Q: What does r2SCAN meta-GGA give for a Re contact on InAlP2(001)?
A: The specific interface energy γi is 1.24 J/m^2.

Task: estimate the r2SCAN meta-GGA result for a VN contact on O-terminated diamond(100).
Answer: specific interface energy γi -3.88 J/m^2

Q: What does r2SCAN meta-GGA give for an ErPt2 contact on H-terminated diamond(111)?
A: The specific interface energy γi is 0.26 J/m^2.

Q: What does r2SCAN meta-GGA give for TiSb2 on InGaAs2(001)?
A: The specific interface energy γi is 0.72 J/m^2.